Calculations on a germanium-for-antimony substitution (4-fold site) in Ru9Zn7Sb8 (Fm-3m, #225) (1 in 8) with HISS yield an electronic density of states near the Fermi level (within about 0.4 eV) of 0.445 states/eV per atom.
With revTPSS, we obtain for a neutral Si vacancy (site 3 of 4) in Si4GeSn3 (P3m1) (32-atom cell) an electronic density of states near the Fermi level (within about 0.4 eV) of 0.143 states/eV per atom.
With WC, we obtain for the neutral oxygen vacancy (site 3 of 3) in Ti4CO5 (P-1, #2) (30-atom cell) an electronic density of states near the Fermi level (within about 0.4 eV) of 0.384 states/eV per atom.
Calculations on the neutral yttrium vacancy in YRu2Zn2C (P4/mmm, #123) (24-atom cell) with optB88-vdW yield an electronic density of states near the Fermi level (within about 0.4 eV) of 0.508 states/eV per atom.